Within PBE0-D3(BJ)/SMD//B3LYP-D4, aqueous Si-O scission with F⁻ as the etching species (Si(OSiH3)F2-OSiH3 cluster for SiO2) (no additional explicit waters, 1 M etchant, associative pathway) (remark: this method missed its lab check; the change with temperature is unreliable; rough, as its top isn't a saddle; with so few waters the barrier may be far off) is found to have a log10(k_Eyring/s⁻¹) per bond at 80 °C with 1 mol/L etchant of -4.2.
aqueous Si-Ge scission with F⁻ as the etching species (Si(OH)3-Ge(SiH3)3 cluster for SiGe) (plus 3 explicit H2O, etchant conc. 1 M, proceeding associatively) was studied in ωB97M-V/C-PCM//B3LYP-D4 (remark: this method missed its lab check; the change with temperature is unreliable; ωB97M-V's barriers for Ge and SiGe are far above those from measured etch rates), where its log10(k_Eyring/s⁻¹) per bond at 80 °C with 1 mol/L etchant equals 5.2.
Within DLPNO-CCSD(T)/CBS//B3LYP-D4 plus ωB97M-V/SMD solvation, the aqueous cleavage of the Si-Si bond of SiH2(NH2)-SiH3 (a cluster model of silicon-rich nitride) by HF (plus 3 explicit H2O, etchant conc. 1 M, proceeding associatively) (remark: this method missed its lab check; the change with temperature is unreliable; probably overstates the barrier, as another protonated group would leave first) is found to have a log10(k_Eyring/s⁻¹) per bond at 80 °C with 1 mol/L etchant of -1.1.
water attack on cluster-modeled ZnS (Zn(OH)(H2O)2-SH) with Zn-S bond rupture in aqueous solution (+3 explicit H2O, pure H2O, hydrolysis) was studied in r²SCAN-D4/SMD//B3LYP-D4 (remark: this method missed its lab check; the change with temperature is unreliable; the metal has fewer neighbors than in many solids, so may react far more easily than its film; the metal may hold too few waters; ωB97M-V's barriers on metals are below measured ones), where its log10 of the Eyring rate constant per bond (s⁻¹) in pure water at 80 °C equals 3.4 and its log10 of the Eyring rate constant per bond (s⁻¹) in pure water at 160 °C equals 4.4.
the aqueous cleavage of the Si-O bond of Si(OH)3-OH by water (6 further explicit waters, in pure water, associative path) was studied in r²SCAN-D4/SMD//B3LYP-D4 (remark: this method missed its lab check; the change with temperature is unreliable), where its log10 of the Eyring rate constant per bond (s⁻¹) in pure water at 80 °C equals 2.1 and its log10 of the Eyring rate constant per bond (s⁻¹) in pure water at 160 °C equals 2.1.
the breaking of the Ge-Si bond in a cluster model of SiGe, Ge(OH)3-SiH3, on reaction with NH2O⁻ in the aqueous phase (plus 3 explicit H2O, etchant conc. 1 M, proceeding associatively) was studied in ωB97M-V/C-PCM//B3LYP-D4 (remark: this method missed its lab check; the change with temperature is unreliable; B3LYP-D4 and ωB97M-V disagree, so the saddle may be misplaced; ωB97M-V's barriers for Ge and SiGe are far above those from measured etch rates), where its log10(k_Eyring/s⁻¹) per bond at 80 °C with 1 mol/L etchant equals -1.4.
the aqueous oxidation of the Si-Ge bond of Si(OH)2F-GeH3 (a cluster model of SiGe) by peracetic acid (3 further explicit waters, etchant at 1 mol/L, multistep oxidation) was studied in PBE0-D3(BJ)/SMD//B3LYP-D4 (remark: this method missed its lab check; the change with temperature is unreliable; ωB97M-V's barriers for Ge and SiGe are far above those from measured etch rates), where its log10(k_Eyring/s⁻¹) per bond at 80 °C with 1 mol/L etchant equals 3.1.
the breaking of the Zr-O bond in a cluster model of ZrO2, Zr(OH)3-OZr(OH)3, on reaction with HF2⁻ in the aqueous phase (1 M etchant, no further explicit water, pathway beginning with the metal binding the incoming group) was studied in PBE0-D3(BJ)/SMD//B3LYP-D4 (remark: this method missed its lab check; the change with temperature is unreliable; the metal has fewer neighbors than in many solids, so may react far more easily than its film; the metal may hold too few waters; with so few waters the barrier may be far off; ωB97M-V's barriers on metals are below measured ones; forms with a further bridge, which can be much lower, were left out), where its log10(k_Eyring/s⁻¹) per bond at 80 °C with 1 mol/L etchant equals 3.2.
HF2⁻-mediated Ge–Si bond breaking with NH4⁺ participation in the SiGe model compound GeH(SiH3)(OH)-SiH3 in water (with 3 extra waters treated explicitly, 1 mol L⁻¹ preassembled etchant, direct pathway involving no adduct) was studied in r²SCAN-D4/SMD//B3LYP-D4 (remark: this method missed its lab check; the change with temperature is unreliable; ωB97M-V's barriers for Ge and SiGe are far above those from measured etch rates), where its decadic logarithm of the Eyring–Polanyi rate per bond in s⁻¹ at 80 °C with the pre-formed etchant complex at 1 mol dm⁻³ equals -8.2.
the aqueous cleavage of the Si-C bond of SiF3-C2H5 (a cluster model of a low-k film, as made or after a plasma) by HF (3 further explicit waters, etchant at 1 mol/L, associative path) was studied in r²SCAN-D4/SMD//B3LYP-D4 (remark: this method missed its lab check; the change with temperature is unreliable), where its log10(k_Eyring/s⁻¹) per bond at 80 °C with 1 mol/L etchant equals -6.1.
Al–P bond cleavage in Al(OH)2(H2O)-PH2 (a cluster model of AlP) by HBr in aqueous solution (reactants plus 3 explicit H2O, preformed etchant complex conc. 1 M, incoming group attaches to the metal first) was studied in r²SCAN-D4/SMD//B3LYP-D4 (remark: this method missed its lab check; the change with temperature is unreliable; the metal has fewer neighbors than in many solids, so may react far more easily than its film; the metal may hold too few waters; ωB97M-V's barriers on metals are below measured ones), where its decadic logarithm of the Eyring–Polanyi rate per bond in s⁻¹ at 80 °C with the pre-formed etchant complex at 1 mol dm⁻³ equals 6.7.
SiH(GeH3)2-H + H2O2 + HF in water, oxidation at the Si-H bond (cluster model of SiGe) (1 mol dm⁻³ preassociated etchant, 3 further water molecules treated explicitly, oxidation in more than one elementary step) was studied in ωB97M-V/C-PCM//B3LYP-D4 (remark: this method missed its lab check; the change with temperature is unreliable), where its decadic logarithm of the Eyring–Polanyi rate per bond in s⁻¹ at 80 °C with the pre-formed etchant complex at 1 mol dm⁻³ equals -10.1.
water attack on cluster-modeled SiO2 (SiF3-OSi(OH)3) with Si-O bond rupture in aqueous solution (associative mechanism, in pure water, 6 extra water molecules treated explicitly) was studied in ωB97M-V/C-PCM//B3LYP-D4 (remark: this method missed its lab check; the change with temperature is unreliable), where its log10 of the Eyring rate constant per bond (s⁻¹) in pure water at 80 °C equals 6.8 and its log10 of the Eyring rate constant per bond (s⁻¹) in pure water at 160 °C equals 5.9.
Within LC-ωPBE-D3(BJ)/SMD//B3LYP-D4, the NH3-aided aqueous reaction of water with the SiO2 model cluster Si(OSiH3)3-OH that breaks the Si–O bond (plus 3 explicit H2O, etchant conc. 1 M, proceeding associatively) (remark: this method missed its lab check; the change with temperature is unreliable) is found to have a log10(k_Eyring/s⁻¹) per bond at 80 °C with 1 mol/L etchant of 1.7.
Within LC-ωPBE-D3(BJ)/SMD//B3LYP-D4, Hf–O rupture in Hf(OH)3–OY(OH)2(H2O) by H3O⁺-accompanied HF in aqueous medium (cluster model, doped or mixed HfO2) (reactants plus 3 explicit H2O, preformed etchant complex conc. 1 M, incoming group attaches to the metal first) (remark: this method missed its lab check; the change with temperature is unreliable; the metal has fewer neighbors than in many solids, so may react far more easily than its film; the metal may hold too few waters; ωB97M-V's barriers on metals are below measured ones; forms with a further bridge, which can be much lower, were left out) is found to have a decadic logarithm of the Eyring–Polanyi rate per bond in s⁻¹ at 80 °C with the pre-formed etchant complex at 1 mol dm⁻³ of 5.7.
the aqueous H3PO4 etching step breaking the Ti-N bond of Ti(NH2)3-NHTi(NH2)3 (cluster model of nitrogen-rich titanium nitride) (extra explicit waters: 3, etchant: 1 M, path: new group binds to the metal first) was studied in LC-ωPBE-D3(BJ)/SMD//B3LYP-D4 (remark: this method missed its lab check; the metal has fewer neighbors than in many solids, so may react far more easily than its film; the metal may hold too few waters; ωB97M-V's barriers on metals are below measured ones; forms with a further bridge, which can be much lower, were left out), where its log10(k_Eyring/s⁻¹) per bond at 25 °C with 1 mol/L etchant equals 2.6.
Within ωB97M-V/C-PCM//B3LYP-D4, the aqueous cleavage of the Hf-N bond of HfF3-NHHf(OH)3 (a cluster model of the oxidised surface of a nitride of Hf) by H3PO4 (3 further explicit waters, etchant at 1 mol/L, a path on which the metal first binds the new group) (remark: this method missed its lab check; the change with temperature is unreliable; the metal has fewer neighbors than in many solids, so may react far more easily than its film; the metal may hold too few waters; ωB97M-V's barriers on metals are below measured ones; forms with a further bridge, which can be much lower, were left out) is found to have a log10(k_Eyring/s⁻¹) per bond at 80 °C with 1 mol/L etchant of 3.7 and a log10(k_Eyring/s⁻¹) per bond at 160 °C with 1 mol/L etchant of 5.4.
HF attack with H3O⁺ on the Ge-Ge bond of Ge(GeH3)3-GeH3 in aqueous solution (germanium cluster model) (3 explicit H2O added, c(etchant) = 1 mol/L, etchant parts already associated, dissociative) was studied in PBE0-D3(BJ)/SMD//B3LYP-D4 (remark: this method missed its lab check; the change with temperature is unreliable; ωB97M-V's barriers for Ge and SiGe are far above those from measured etch rates), where its decadic logarithm of the Eyring–Polanyi rate per bond in s⁻¹ at 80 °C with the pre-formed etchant complex at 1 mol dm⁻³ equals -13.6.
Si-Si oxidation in SiH2F-SiH3 (Si cluster model) by aqueous H2O2 + NH3 (1 mol dm⁻³ preassociated etchant, 3 further water molecules treated explicitly, oxidation in more than one elementary step) was studied in LC-ωPBE-D3(BJ)/SMD//B3LYP-D4 (remark: this method missed its lab check; the change with temperature is unreliable), where its decadic logarithm of the Eyring–Polanyi rate per bond in s⁻¹ at 80 °C with the pre-formed etchant complex at 1 mol dm⁻³ equals 3.7.
the NH3-assisted oxidation by H2O2 in water of the Si-Ge bond in a SiH(GeH3)2-GeH3 cluster representing SiGe (1 mol dm⁻³ preassociated etchant, 3 further water molecules treated explicitly, oxidation in more than one elementary step) was studied in PBE0-D3(BJ)/SMD//B3LYP-D4 (remark: this method missed its lab check; the change with temperature is unreliable; ωB97M-V's barriers for Ge and SiGe are far above those from measured etch rates), where its decadic logarithm of the Eyring–Polanyi rate per bond in s⁻¹ at 80 °C with the pre-formed etchant complex at 1 mol dm⁻³ equals 0.5.
Within ωB97M-V/C-PCM//B3LYP-D4, the HfF3-NHHf(OH)3 + H2O2 reaction (aq, Hf–N cleavage, O–O retained, cluster model of oxidized Hf nitride surface) (extra explicit waters: 3, etchant: 1 M, path: new group binds to the metal first) (remark: this method missed its lab check; the change with temperature is unreliable; the metal has fewer neighbors than in many solids, so may react far more easily than its film; the metal may hold too few waters; ωB97M-V's barriers on metals are below measured ones; forms with a further bridge, which can be much lower, were left out) is found to have a log10(k_Eyring/s⁻¹) per bond at 80 °C with 1 mol/L etchant of 1.1.
the aqueous cleavage of the Ge-O bond of Ge(OH)3-OSiH3 (a cluster model of SiGe's oxide) by water (no further explicit waters, etchant at 1 mol/L, direct path with no adduct) was studied in DLPNO-CCSD(T)/CBS//B3LYP-D4 plus ωB97M-V/SMD solvation (remark: this method missed its lab check; the change with temperature is unreliable), where its log10 of the Eyring rate constant per bond (s⁻¹) in pure water at 80 °C equals -6.1 and its log10 of the Eyring rate constant per bond (s⁻¹) in pure water at 160 °C equals -3.6.
Within ωB97M-V/SMD//B3LYP-D4, the aqueous cleavage of the In-N bond of In(OH)F(H2O)-NHIn(OH)2(H2O) (a cluster model of InN) by acid hydrolysis with H3O⁺ (3 further explicit waters, etchant at 1 mol/L, hydrolysis) (remark: this method missed its lab check; the metal has fewer neighbors than in many solids, so may react far more easily than its film; the metal may hold too few waters; ωB97M-V's barriers on metals are below measured ones; forms with a further bridge, which can be much lower, were left out) is found to have a log10(k_Eyring/s⁻¹) per bond at 25 °C with 1 mol/L etchant of -1.2.
Within LC-ωPBE-D3(BJ)/SMD//B3LYP-D4, the aqueous cleavage of the Sn-O bond of Sn(OH)F2-OSn(OH)3 (a cluster model of SnO2) by OH⁻ (3 further explicit waters, etchant at 1 mol/L, hydrolysis) (remark: this method missed its lab check; the change with temperature is unreliable; the metal has fewer neighbors than in many solids, so may react far more easily than its film; the metal may hold too few waters; ωB97M-V's barriers on metals are below measured ones; forms with a further bridge, which can be much lower, were left out) is found to have a log10(k_Eyring/s⁻¹) per bond at 80 °C with 1 mol/L etchant of 4.5.
aqueous H2O2/F⁻ oxidation of the Ge-Si bond in a Ge(OH)3-SiH3 cluster representing SiGe (1 mol dm⁻³ preassociated etchant, 3 further water molecules treated explicitly, oxidation in more than one elementary step) was studied in r²SCAN-D4/SMD//B3LYP-D4 (remark: this method missed its lab check; the change with temperature is unreliable; B3LYP-D4 and ωB97M-V disagree, so the saddle may be misplaced; ωB97M-V's barriers for Ge and SiGe are far above those from measured etch rates), where its decadic logarithm of the Eyring–Polanyi rate per bond in s⁻¹ at 80 °C with the pre-formed etchant complex at 1 mol dm⁻³ equals 5.1.